DFT results

With rev-vdW-DF2, we obtain for the dissociation of adsorbed Mo(CH3NCH2) into adsorbed Mo and adsorbed CH3NCH2 on the Si-terminated Mo5Si3(110) surface (remark: this method puts whole depositions too far uphill) a reaction energy (each species adsorbed separately) of 0.02 eV.
Calculations on the reaction AlH(Cp)* → Al(Cp)* + H* on Al/Cu-terminated η2-CuAl(001) (axes b < c < a) with r2SCAN+rVV10//rev-vdW-DF2 (remark: this method puts whole depositions too far uphill) yield a reaction energy (each species adsorbed separately) of 0.52 eV.
With r2SCAN+rVV10//rev-vdW-DF2, we obtain for Al(C2H5)2(ads) → Al(C2H5)(ads) + C2H5(ads) on mixed-terminated (Al/Ru) RuAl(110) (remark: this method puts whole depositions too far uphill; the slab's lower magnetic state isn't used) a reaction energy (each species adsorbed separately) of -0.44 eV.
With r2SCAN+rVV10, we obtain for the reaction O-H* + O-ZrCl3* → (O)2ZrCl2* + HCl (later ligand exchange; following O-H* + ZrCl4 → O-ZrCl3* + HCl; the grafted Zr is bonded to two O and one OH of the surface) on monoclinic HfO2(-111) hydroxylated to 2.3 terminal OH/nm² and 2.3 bridging OH/nm² (1.31 nm² surface cell) (remark: not checked against measurements) a reaction energy (to the separated products) of 2.14 eV, a reaction energy (to the separated products, at the best site found) of 2.05 eV, a reaction energy (to the adsorbed products, before desorption) of 1.48 eV and a desorption energy of the gaseous product of 0.67 eV.